DFT results

* Ca4FeN4 (space group Ibca): r2SCAN shifted to the HSE06 gap long-wavelength refractive index 2.65, ε_∞ 7.04, index of refraction at 589 nm 3.31, birefringence Δn at long wavelengths 0.164, birefringence Δn at 589 nm 0.179, photon energy at which the direct absorption coefficient reaches 1 μm⁻¹ 1.92 eV
* BaSrSn (space group Pnma): r2SCAN shifted to the HSE06 gap long-wavelength refractive index 4.05, ε_∞ 16.4, index of refraction at 589 nm 3.28, birefringence Δn at long wavelengths 0.157, birefringence Δn at 589 nm 0.248, photon energy at which the direct absorption coefficient reaches 1 μm⁻¹ 0.58 eV
* C5H9O4PS (space group Pna2_1): r2SCAN+rVV10 shifted to the HSE06 gap long-wavelength refractive index 1.67, ε_∞ 2.80, index of refraction at 589 nm 1.69, birefringence Δn at long wavelengths 0.095, birefringence Δn at 589 nm 0.101, Abbe's number 52
* (H3O)Sc(H5O2)F5·2H2O (space group Pc): r2SCAN+rVV10 shifted to the HSE06 gap long-wavelength refractive index 1.41, ε_∞ 2.00, index of refraction at 589 nm 1.42, birefringence Δn at long wavelengths 0.024, birefringence Δn at 589 nm 0.025, Abbe's number 93
* Ba3Ir2H12 (space group P-3m1): r2SCAN shifted to the HSE06 gap + spin-orbit coupling long-wavelength refractive index 1.99, ε_∞ 3.97, index of refraction at 589 nm 2.04, birefringence Δn at long wavelengths 0.016, birefringence Δn at 589 nm 0.017, Abbe's number 26
* alpha-Bi2O3: r2SCAN shifted to the HSE06 gap + spin-orbit coupling long-wavelength refractive index 2.45, ε_∞ 6.00, index of refraction at 589 nm 2.60, birefringence Δn at long wavelengths 0.138, birefringence Δn at 589 nm 0.161, Abbe's number 12; vs experiment: refractive index = 2.45 (monoclinic, at 589 nm, only one index listed)
* CsScF4 (space group Pmmn): r2SCAN shifted to the HSE06 gap long-wavelength refractive index 1.49, ε_∞ 2.23, index of refraction at 589 nm 1.50, birefringence Δn at long wavelengths 0.031, birefringence Δn at 589 nm 0.033, Abbe's number 85
* Fr4AtBr3 (space group Cmmm): r2SCAN shifted to the HSE06 gap + spin-orbit coupling long-wavelength refractive index 1.71, ε_∞ 2.92, index of refraction at 589 nm 1.75, birefringence Δn at long wavelengths 0.003, birefringence Δn at 589 nm 0.003, Abbe's number 24
* Cu2FeOCl2 (space group Cmc2_1): r2SCAN+U shifted to the HSE06 gap long-wavelength refractive index 2.06, ε_∞ 4.25, index of refraction at 589 nm 2.15, birefringence Δn at long wavelengths 0.036, birefringence Δn at 589 nm 0.046, photon energy at which the direct absorption coefficient reaches 1 μm⁻¹ 2.87 eV
* Mg3In2S6 (space group P3m1): r2SCAN+rVV10 shifted to the HSE06 gap long-wavelength refractive index 2.29, ε_∞ 5.24, index of refraction at 589 nm 2.46, birefringence Δn at long wavelengths 0.029, birefringence Δn at 589 nm 0.089, photon energy at which the direct absorption coefficient reaches 1 μm⁻¹ 2.41 eV
* Rb3Tm2PuS6 (space group C2/m): r2SCAN+rVV10 shifted to the HSE06 gap long-wavelength refractive index 2.07, ε_∞ 4.27, index of refraction at 589 nm 2.13, birefringence Δn at long wavelengths 0.110, birefringence Δn at 589 nm 0.136, photon energy at which the direct absorption coefficient reaches 1 μm⁻¹ 2.94 eV
* Li2Cr(CO3)(PO4) (space group P21): r2SCAN+U shifted to the HSE06 gap long-wavelength refractive index 1.67, ε_∞ 2.78, index of refraction at 589 nm 1.69, birefringence Δn at long wavelengths 0.123, birefringence Δn at 589 nm 0.130, Abbe's number 49
* EuIrTlH6 (space group F-43m): r2SCAN shifted to the HSE06 gap long-wavelength refractive index 2.24, ε_∞ 5.04, index of refraction at 589 nm 2.58, photon energy at which the direct absorption coefficient reaches 1 μm⁻¹ 2.13 eV, theoretical absorption onset energy minus bandgap 0.04 eV, photon energy at which the direct absorption coefficient reaches 10 μm⁻¹ 3.30 eV
* Mn2CrO4 (space group P-1): r2SCAN+U shifted to the HSE06 gap long-wavelength refractive index 2.17, ε_∞ 4.71, index of refraction at 589 nm 2.29, birefringence Δn at long wavelengths 0.107, birefringence Δn at 589 nm 0.138, photon energy at which the direct absorption coefficient reaches 1 μm⁻¹ 2.51 eV
* RbKTeO3 (space group P321): r2SCAN shifted to the HSE06 gap long-wavelength refractive index 1.72, ε_∞ 2.94, index of refraction at 589 nm 1.75, birefringence Δn at long wavelengths 0.091, birefringence Δn at 589 nm 0.104, Abbe's number 29
* AgBiMo4O14 (space group I4): r2SCAN shifted to the HSE06 gap long-wavelength refractive index 2.04, ε_∞ 4.17, index of refraction at 589 nm 2.10, birefringence Δn at long wavelengths 0.028, birefringence Δn at 589 nm 0.029, Abbe's number 24